DFT results

| Crystal | System | Functional | Remark | Result |
|---|---|---|---|---|
| interstitially incorporated O2 molecule in amorphous gallium-zinc oxide (Ga:Zn molar ratio of 2:1) | E_F at the conduction band minimum, O2 gas reservoir, average for sites adjoining voids | HSE06 (relaxed in HSE06) | a learned potential made the glass; not checked against measurements, and a related check on crystals missed; without dispersion | formation energy at charge 0 0.71 eV; formation energy at charge -1 -0.31 eV; formation energy at charge -2 -1.19 eV |
| nitrogen on the oxygen site near the interface of a-HfO2 on a-InGaZn4O7 | 2.9 Å into the amorphous InGaZn4O7 from interface 2, at a site bonded to 1 Ga + 3 Zn, Fermi level at the VBM of amorphous InGaZn4O7, against N2 molecules and O2 molecules | HSE06 | one site in one model; not checked against measurements | formation energy of the defect with charge q = 0 4.81 eV; formation energy of the defect with charge q = -1 6.58 eV |
| NH2 adsorbed on the Ru(10-15) surface precovered with 8.9 × 10^14 NH/cm² | surface cell area 1.35 nm² | rev-vdW-DF2 | this method missed its lab check on clean surfaces | formation energy relative to NH3(g) and H2(g) -0.70 eV; adsorption energy relative to that on the clean surface (positive = destabilized) 0.58 eV |
| AlH(CH3) adsorbed on Al/Ni-terminated NiAl(110) precovered with 3.2 PF3 per nm² | 0.94 nm² cell | RPBE//rev-vdW-DF2 | the same calculation in rev-vdW-DF2 missed its lab check on clean surfaces | formation energy referenced to solid aluminum and CH4 gas -0.08 eV; adsorption energy relative to that on the clean surface (positive = destabilized) 0.03 eV |
| SiHI2 on Si-terminated CoSi2(111) with 5.4 Co atoms per nm² preadsorbed | surface cell area 1.12 nm² | RPBE//rev-vdW-DF2 | the same calculation in rev-vdW-DF2 missed its lab check on clean surfaces | ΔE_f (vs. HI(g), SiH4(g), H2(g)) -3.35 eV |
| TiO(CH3CH(CH3)O)2 adsorbed on N/Ti-terminated TiN(100) | - | rev-vdW-DF2 | this method missed its lab check | formation energy w.r.t. Ti(s) + CH4(g) + H2O(g) + H2(g) -1.68 eV |
| atomic H adsorbed on Si-terminated MnP-type RhSi(011) (axes b < a < c) precovered with 8.8 I per nm² | 1.58 nm² cell | RPBE//rev-vdW-DF2 | the same calculation in rev-vdW-DF2 missed its lab check on clean surfaces | E_f [reference species: H2(g)] -0.07 eV; adsorption energy relative to that on the clean surface (positive = destabilized) 0.15 eV |
| an interstitial N2 molecule in amorphous Ga-Zn oxide (Ga:Zn = 1:2) | at a site beside a void where it rests at charge 0 as an N2 molecule, with N bonded to Zn at 2.33 Å, and N bonded to no metal, Fermi level at the conduction band minimum, against N2 gas | DD-PBE0 | a learned potential made the glass; not checked against measurements; without dispersion; one site in one model | formation energy at charge 0 0.49 eV |
| adsorbed SiIN(CH3)2 on Si/Ti-terminated Ti5Si3(0001) | - | r2SCAN+rVV10//rev-vdW-DF2 | the same calculation in rev-vdW-DF2 missed its lab check; run without spin, with rev-vdW-DF2's change with spin added; the program warned about an electronic state | formation energy relative to CH4(g), NH3(g), SiH4(g), HI(g) and H2(g) -1.78 eV |
| AlH2Cp adsorbed on Al-terminated Ni2Al3(10-11) | - | optB88-vdW//rev-vdW-DF2 | the same calculation in rev-vdW-DF2 missed its lab check; an adsorbate's ring lies on the surface, and has nearly left its metal | formation energy (against AlH2Cp(g)) -2.36 eV; formation energy (reference species: Al(s), CH4(g), H2(g)) 4.04 eV |
| CCHCHCHCHC on the Si/Ti-terminated C54 TiSi2(131) surface (a < b < c setting) | - | rev-vdW-DF2 | this method missed its lab check | formation energy relative to CH4(g) and H2(g) 6.24 eV |
| O_i near the SiO2/4H-SiC(1-100) interface | 4.7 Å into the amorphous SiO2 from interface 2, bonded to 1 O + 1 Si at charge 0, bonded to 2 Si at charge -2, Fermi level at the VBM of 4H-SiC, against O2 molecules | HSE06 | one site in one model; not checked against measurements | formation energy of the defect with charge q = 0 1.44 eV; formation energy of the defect with charge q = -1 2.83 eV; formation energy of the defect with charge q = -2 4.25 eV |
| Cl_i defect in amorphous In-Ga-Zn oxide, cation ratio In:Ga:Zn = 5:1:3 | mean over sites, E_F = E_c, versus ½Cl2 | HISS | a learned potential made the glass; not checked against measurements | formation energy at charge -1 -1.10 eV |
| adsorbed OOH on Ir(111) with preadsorbed O at 9.7 atoms/nm² | surface cell area 1.03 nm² | RPBE//rev-vdW-DF2 | the same calculation in rev-vdW-DF2 missed its lab check on clean surfaces; the layer rearranges into a higher form than its reference, and a lower one may exist; the search may have missed a lower arrangement of the layer | formation energy relative to H2O(g) and H2(g) 4.31 eV |
| Rh(cod)Cp adsorbed on Rh(100) | cod: 1,5-cyclooctadiene | r2SCAN+rVV10//rev-vdW-DF2 | the same calculation in rev-vdW-DF2 missed its lab check | formation energy (against Rh(cod)Cp(g)) -2.40 eV; formation energy (reference species: Rh(s), CH4(g), H2(g)) 13.21 eV |
| interstitial Si near the interface of SiO2 on Si(001) (model 3) | 2.3 Å into the amorphous SiO2 from interface 1, bonded to 2 O + 2 Si at charge +2, bonded to 3 Si at charge -2, Fermi level at the VBM of Si, against Si | r2SCAN | one site in one model; includes a wider rearrangement of the stack; the defect moves or rebonds away from this site; not converged with the cell's size; not checked against measurements | formation energy of the defect with charge q = 0 0.35 eV |
| interstitial oxygen near the interface between amorphous Al2O3 and the underlying amorphous In3GaZn2O8 | 2.4 Å into the amorphous In3GaZn2O8 from interface 1, bonded to 2 Ga + 1 O at charge +2, bonded to 2 Ga + 1 Zn at charge -2, Fermi level at the VBM of amorphous In3GaZn2O8, against O2 molecules | HSE06 | one site in one model; its depth differs with its charge; not checked against measurements | formation energy of the defect with charge q = -1 3.51 eV |
| oxygen vacancy near the Al2O3/In0.5Ga0.5As(110) interface | 4.2 Å into the amorphous Al2O3 from interface 2, the lower (110) face of In0.5Ga0.5As against Al2O3, at a site bonded to 3 Al, Fermi level at the VBM of In0.5Ga0.5As, against O2 molecules | r2SCAN | one site in one model; not checked against measurements | formation energy of the defect with charge q = +1 6.47 eV; formation energy of the defect with charge q = 0 6.77 eV |
| CHCHNH2 on (010)-oriented NiSi with a mixed Ni/Si terminating layer (crystal axes chosen so that b < a < c) | - | RPBE//rev-vdW-DF2 | the same calculation in rev-vdW-DF2 missed its lab check | ΔE_f (vs. CH4(g), NH3(g), H2(g)) 2.63 eV |
| adsorbed CN on CoAl(110) (mixed Al/Co termination, I precoverage 3.3 nm⁻²) | surface cell area 0.91 nm² | optB88-vdW//rev-vdW-DF2 | the same calculation in rev-vdW-DF2 missed its lab check on clean surfaces | ΔE_f (vs. CH4(g), NH3(g), H2(g)) 1.41 eV; adsorption energy relative to that on the clean surface (positive = destabilized) -0.17 eV |
| SiI adsorbed on the Si-terminated NiSi2(111) surface precovered with 15.6 Si atoms/nm² | surface cell area 1.15 nm² | optB88-vdW//rev-vdW-DF2 | the same calculation in rev-vdW-DF2 missed its lab check on clean surfaces; the surface itself rearranges | ΔE_f (vs. SiH4(g), HI(g), H2(g)) -0.83 eV; adsorption energy relative to that on the clean surface (positive = destabilized) 0.25 eV |
| SiH2CH3 on the Si-terminated tetragonal MoSi2(112) surface at an initial Mo coverage of 19.4 atoms/nm² | surface cell area 1.24 nm² | rev-vdW-DF2 | this method missed its lab check on clean surfaces; the surface itself rearranges; the layer rearranges into a lower form than its reference; an adsorbed state may be short-lived | ΔE_f (vs. CH4(g), SiH4(g), H2(g)) -2.66 eV; adsorption energy relative to that on the clean surface (positive = destabilized) -2.04 eV |
| CH2 adsorbed on Ru/Si-terminated CsCl-type RuSi(110) precovered with 8.2 CH3 per nm² | surface cell area 0.97 nm² | RPBE//rev-vdW-DF2 | the same calculation in rev-vdW-DF2 missed its lab check on clean surfaces; the surface itself rearranges | formation energy relative to CH4(g) and H2(g) 2.38 eV; adsorption energy relative to that on the clean surface (positive = destabilized) 0.54 eV |
| nitrogen on the oxygen site near the interface of a-SiO2 on a-InGaZnO4 | 2.5 Å into the amorphous InGaZnO4 from interface 1, at a site bonded to 1 Ga + 1 In + 1 Zn, Fermi level at the VBM of amorphous InGaZnO4, against N2 molecules and O2 molecules | HSE06 | one site in one model; a nearby site is lower; a lower state of another sort isn't counted; includes a wider rearrangement of the stack; not converged with the cell's size; not checked against measurements | formation energy of the defect with charge q = +3 -0.45 eV |